Calculated properties

formula  symmetry  case  method  remark  result
baddeleyite-type hafnium(IV) oxide  -  N_O-Sc_Hf associate, charge -1, spin 1/2, on the O site with 4 Hf at a mean 2.20 Å, about C1 symmetry, nucleus: O with 4 Hf at 2.12 to 2.29 Å, 2.61 Å from the atom with the most spin  hybrid DFT (HSE06)  this charge is never the stable one; the sign means little, as η is near 1  ¹⁷O quadrupole coupling constant -0.70 MHz; η 0.93
α-Al2O3  R-3c  C on Al's site next to a vacancy of Al, charge +2, spin 2, about C1 symmetry, nucleus: O with 3 Al at 1.87 to 1.94 Å, 9.35 Å from the atom with the most spin, mean of 2 alike  r2SCAN on HSE06 geometries  the ground state is unsure  ¹⁷O quadrupole coupling constant -11.2 MHz; spin density integrated over the atom's Voronoi cell 0.686 electrons
monoclinic ZrO2  P21/c  C on O's site next to Sr on Zr's site, charge -1, spin 1/2, on the O site with 3 Zr at a mean 2.09 Å, about C1 symmetry, nucleus: O with 3 Zr at 2.07 to 2.10 Å, 2.76 Å from the atom with the most spin  hybrid DFT (HSE06)  the sign means little, as η is near 1  ¹⁷O quadrupole coupling constant -0.92 MHz; η 0.92